Formula, Symmetry, Functional, Electronic DOS at the Fermi energy [per eV per atom]
LaNiZn2Ga, Imm2, DFT (r2SCAN), 0.79
Tl2U2ZrSe6, C2/m, r2SCAN+rVV10, 0.066
CrMnAs2, P-3m1, DFT (r2SCAN), 0.35
ScTiSnC, P63mc, DFT (r2SCAN), 0.29
La3Ir4Ge4, Immm, DFT (r2SCAN), 0.47
Co4Ir5, I4/mmm, DFT (r2SCAN), 1.05
Sc3PtC4, Immm, DFT (r2SCAN), 0.17
CaYGa2, Fm-3m, DFT (r2SCAN), 0.45
NiCu, P-6m2, DFT (r2SCAN), 0.58
SrMg3Ir, P4/nmm, DFT (r2SCAN), 0.47
Cr2AlC, R3m, DFT (r2SCAN), 0.42
YScRu, P-62m, DFT (r2SCAN), 0.24
Ag2Au2Zn7, C2/m, DFT (r2SCAN), 0.23
Cu3Ag, P-1, DFT (r2SCAN), 0.27
Tl3PaPu2Te6, C2/m, r2SCAN+rVV10, 0.76
InTi2F8, Immm, r2SCAN+U, 0.16
CsCl-type CoSi, Pm-3m, DFT (r2SCAN), 0.29
Y8PSe4S3, R-3m, DFT (r2SCAN), 0.37
NdAuSn, P63mc, DFT (r2SCAN), 0.14
YSc2Ag2, Cmcm, DFT (r2SCAN), 1.02
MgAg2Au8, C2/m, DFT (r2SCAN), 0.25
Ca2Zn4GaAl3, P-4m2, DFT (r2SCAN), 0.34
Pd3Au2Ge, Cmmm, DFT (r2SCAN), 0.34
TiCoZnAl, F-43m, DFT (r2SCAN), 0.094